CaRhAl5 (P4/mmm), La substituting for Ca, 1 in 4
functional: DFT-r2SCAN
average DOS within approximately ±0.4 eV of the Fermi level: 0.300 states/eV per atom

Mn₈N (Fm-3m), C dopant on a N site (C_N), 1 out of 4
functional: DFT-PBEsol
remark: doubtful
substitutional energy: 1.3 eV

MnAl (P4/mmm), Ga substituting for Al, 25% Ga
functional: DFT-r2SCAN
average DOS within approximately ±0.4 eV of the Fermi level: 0.467 states/eV per atom
spin polarization ratio near the Fermi energy: -41.48 %
net spin magnetisation per cell: 10.11 μB
max. atomic spin moment m_s: 2.598 μB

AgNaF₂ (R-3m), Hg dopant on a Na site (Hg_Na), 1 out of 7
functional: r2SCAN+D4
substitutional energy: 4.8 eV

(100) SnGaCu₂La surface (P4/nmm), slab thickness = 10.9 Å
functional: DFT-r2SCAN
average DOS within approximately ±0.2 eV of the Fermi level: 0.582 states/eV per atom

FeTaGe (P-62m), Al dopant on a Ge site (Al_Ge) (next to 6 Fe and 3 Ta), Al doping level: 16.7%
functional: HSEsol
remark: doubtful: the cells may be in different spin or electronic states, so their differences needn't come from the stated change
average DOS within approximately ±0.4 eV of the Fermi level: 0.473 states/eV per atom
net spin magnetisation per cell: 15.62 μB

(001) Mo₂Nb₆Ta surface (C2/m), slab thickness = 9.2 Å
functional: MS1
remark: doubtful: it includes the strain energy of another functional's geometry
surface formation energy: 2.6 J/m2

ZrLa₆O₁₂ (R-3), neutral La interstitial (Laᵢ), pure-element reservoirs, 38-atom supercell
functional: DFT-PBEsol
formation energy E_f: -7.4 eV

Al₃Ni₂Ru₃Ti₂ (P4mm), neutral vacant Ni site (Va_Ni) (next to 8 Al, 4 Ni and 2 Ru), 40-atom host supercell
functional: SG4
average DOS within approximately ±0.4 eV of the Fermi level: 0.451 states/eV per atom

(010) FeReP surface (Pnma), slab thickness = 5.6 Å
functional: DFT-PBEsol
average DOS within approximately ±0.2 eV of the Fermi level: 0.983 states/eV per atom
spin polarization ratio near the Fermi energy: -11.38 %
max. atomic spin moment m_s: 1.389 μB

NiO₂, atomically thin sheet
functional: r2SCAN+rVV10
ionization potential (IP): 8.8 eV

Zr3GaC2 (P63/mmc)
functional: DFT-r2SCAN
average DOS within approximately ±0.4 eV of the Fermi level: 0.253 states/eV per atom

(100) AuCuRb₂Cl₆ surface (I4/mmm), slab thickness = 7.0 Å
functional: r2SCAN+D3(BJ)
calculated energy band gap: 1.0 eV

Nb₂Cs₅S₄Cl₉ (Immm), vanadium dopant on a Nb site, 1 out of 4
functional: MACE-MPA-0 (machine-learned potential)
substitutional energy: 1.3 eV

Al₄Pd₄Ca₃ (I-42m), neutral vacant Pd site (Va_Pd), pure-element reservoirs, 33-atom supercell
functional: DFT-r2SCAN
formation energy E_f: 2.0 eV

MnCa₂O₄, (010)-cut slab, ~14 Å thick, indexed on the ordered crystal's axes
functional: HSEsol
calculated energy band gap: 2.8 eV